Calculated properties

According to r2SCAN, Mg2Ag9Al4 in P-3m1 has a N(EF) of 0.24 per eV per atom.

At the r2SCAN+rVV10 level, SrInBi in Pnma shows a N(EF) of 0.16 per eV per atom.

At the r2SCAN level, Fe2Co4Ge2C in I4/mmm shows a N(EF) of 0.23 per eV per atom.

According to r2SCAN, Ca2CuGa3Ge4 in P-4m2 has a N(EF) of 0.22 per eV per atom.

According to r2SCAN+U+rVV10, Ag3MnCl7 in Cm has a N(EF) of 0.43 per eV per atom.

At the r2SCAN+rVV10 level, Y6SnTe5 in C2/m shows a N(EF) of 0.46 per eV per atom.

At the r2SCAN level, TiNbPt2 in Cmmm shows a N(EF) of 0.58 per eV per atom.

According to r2SCAN, Ir5Pt in P4/mmm has a N(EF) of 1.02 per eV per atom.

According to r2SCAN, Ti6AgBi in Amm2 has a N(EF) of 0.72 per eV per atom.

At the r2SCAN+rVV10 level, MnIrSe4 in P2/m shows a N(EF) of 0.39 per eV per atom.

According to r2SCAN, MnNi3Cu4 in C2/m has a N(EF) of 0.54 per eV per atom.

According to r2SCAN, BaGdO3 in Imma has a N(EF) of 0.29 per eV per atom.

According to r2SCAN, ZrNb2Al in P4/mmm has a N(EF) of 0.97 per eV per atom.

At the r2SCAN level, Ca2Ag2Au3 in C2/m shows a N(EF) of 0.29 per eV per atom.

At the r2SCAN level, La2TiN3 in C2/c shows a N(EF) of 0.36 per eV per atom.

At the r2SCAN level, EuRhSi3 in I4mm shows a N(EF) of 0.44 per eV per atom.